Calculated properties

Task: estimate the rev-vdW-DF2//r2SCAN+rVV10 result for the reaction [C8H17O3P]H* + HfCp(NMe2)3 → [C8H17O3P]Hf(C5H5)(NMe2)2* + HNMe2 (HfCp(NMe2)3 = (cyclopentadienyl)tris(dimethylamido)hafnium) at a full inhibitor layer of octylphosphonic acid (bound by OctPO3H2 + OH* → PC8H18O3* + H2O; 4.1 per nm²), less one molecule per cell, on OH-terminated amorphous SiO₂ (4.1 OH nm⁻²) (cell footprint 1.45 nm²) (remark: not checked against measurements; one patch of a glass that a learned potential made; the reference layer relaxed to a lower form; the slab has a lower form).
Answer: ΔE, separated reactants → separated products -0.56 eV

Q: What does r2SCAN+rVV10 give for the reaction Hf(NMe2)4 → Hf(NMe2)3* + NMe2* (Hf(NMe2)4 = tetrakis(dimethylamido)hafnium) at a full inhibitor layer of aniline (bound by aniline → C6H6N* + H*; 3.6 per nm²), less one molecule per cell, on bare CoSi2(111), ending in a Si-Co-Si trilayer (1.10 nm² cell) (remark: not checked against measurements)?
A: The final-state energy with products adsorbed, relative to reactants at infinite separation is 1.11 eV.

Q: What does optB88-vdW//r2SCAN+rVV10 give for the reaction [C5H4N]H* + MoCl5 → [C5H4N]MoCl4* + HCl at a full inhibitor layer of pyridine (bound by pyridine → C5H4N* + H*; 2.0 per nm²) on amorphous MoO₃ with an OH density of 4.1 nm⁻², as a model of native Mo oxide (cell footprint 1.46 nm²) (remark: not checked against measurements; a structure isn't fully relaxed; its electronic state is in doubt; may be too low, as electrons probably enter the slab's coarsely sampled conduction band; one patch of a glass that a learned potential made)?
A: The final-state energy with products adsorbed, relative to reactants at infinite separation is -1.42 eV.

Task: estimate the optB88-vdW//r2SCAN+rVV10 result for the reaction 2 CH3SO3* → C2H6SO3* + SO3* at a full inhibitor layer of methanesulfonic acid (bound by MeSO3H → CH3SO3* + ½ H2; 5.6 per nm²) on bare TiN(100) slab (cell footprint 1.78 nm²) (remark: r2SCAN+rVV10 missed its lab check on layers' densities and losses; other bonds change too; the products may lie far above their lowest places).
Answer: reaction energy to the adsorbed products 1.95 eV

Task: estimate the HSE06-D3(BJ)//r2SCAN+rVV10 result for the reaction HfCl4 → HfCl3* + Cl* at a full inhibitor layer of aniline (bound by aniline → C6H6N* + H*; 2.7 per nm²) on bare noncrystalline Al₂O₃ (cell footprint 1.11 nm²) (remark: not checked against measurements; one patch of a glass that a learned potential made; other bonds change too).
Answer: final-state energy with products adsorbed, relative to reactants at infinite separation -0.60 eV

Q: What does rev-vdW-DF2//r2SCAN+rVV10 give for the reaction Si-H* + Mo(NtBu)2(NMe2)2 → Si-Mo(NtBu)2(NMe2)* + HNMe2 (Mo(NtBu)2(NMe2)2 = bis(tert-butylimido)bis(dimethylamido)molybdenum) on silicon (100) surface, 2×1 dimer reconstruction, with one hydrogen atom on each dimer atom (cell footprint 2.36 nm²) (remark: not checked against measurements)?
A: The ΔE, separated reactants → separated products is -0.42 eV.

Q: What does rev-vdW-DF2//r2SCAN+rVV10 give for the reaction [C6H6N]* + Hf(OiPr)4 → OiPr* + [C6H6N]Hf(OiPr)3 (Hf(OiPr)4 = tetraisopropoxohafnium) at a full inhibitor layer of aniline (bound by aniline + OH* → C6H6N* + H2O; 4.2 per nm²) on amorphous HfO2 with 6.7 OH per nm² (1.19 nm² cell) (remark: not checked against measurements; one patch of a glass that a learned potential made; the separated products may be too high)?
A: The ΔE, separated reactants → separated products is 0.67 eV.

Task: estimate the optB88-vdW//r2SCAN+rVV10 result for the reaction Ru(EtCp)* + H2 → RuH* + EtCpH on hydroxylated monoclinic ZrO2(-111), with 4.5 bridging OH per nm², carrying the product of O-H* + Ru(EtCp)(NC4H4) → O-Ru(EtCp)* + pyrrole (cell footprint 1.33 nm²) (remark: not checked against measurements; the precursor's own reaction is doubtful).
Answer: ΔE, separated reactants → separated products 3.06 eV

Q: What does rev-vdW-DF2//r2SCAN+rVV10 give for the reaction AlMe2(OiPr) → AlMe(OiPr)* + Me* (AlMe2(OiPr) = isopropoxodimethylaluminium) at a full inhibitor layer of butanethiol (bound by BuSH → C4H9S* + ½ H2; 6.1 per nm²) on bare W(110) slab (cell footprint 1.48 nm²) (remark: not checked against measurements; the inhibitors move aside, over an unknown barrier)?
A: The final-state energy with products adsorbed, relative to reactants at infinite separation is 2.95 eV.

Task: estimate the optB88-vdW//r2SCAN+rVV10 result for the reaction [C4H7O]* + MoCl5 → Cl* + [C4H7O]MoCl4* at a full inhibitor layer of butanal (bound by butanal → C4H7O* + ½ H2; 6.1 per nm²), less one molecule per cell, on bare Co(0001) slab (cell footprint 1.47 nm²) (remark: not checked against measurements; the reference layer relaxed to a lower form).
Answer: final-state energy with products adsorbed, relative to reactants at infinite separation -1.26 eV

Q: What does rev-vdW-DF2//r2SCAN+rVV10 give for the reaction [C6H6N]* + Hf(MeCp)2Me2 → Me* + [C6H6N]Hf(MeCp)2Me (Hf(MeCp)2Me2 = dimethylbis(methylcyclopentadienyl)hafnium) at a full inhibitor layer of aniline (bound by aniline → C6H6N* + ½ H2; 5.4 per nm²) on bare Cu(111) slab (cell footprint 1.48 nm²) (remark: not checked against measurements; a surface atom is drawn up, over an unknown barrier; the separated products may be too high)?
A: The ΔE, separated reactants → separated products is 1.74 eV.

Q: What does optB88-vdW//r2SCAN+rVV10 give for the reaction [C2H5O]* + HfCl4 → Cl* + [C2H5O]HfCl3 at a full inhibitor layer of ethanol (bound by EtOH → C2H5O* + ½ H2; 7.8 per nm²), less one molecule per cell, on bare cubic TaN(100), distorted (cell footprint 1.54 nm²) (remark: not checked against measurements; its electronic state is in doubt; the ideal slab's distortion is peculiar to this cell)?
A: The ΔE, separated reactants → separated products is -0.01 eV.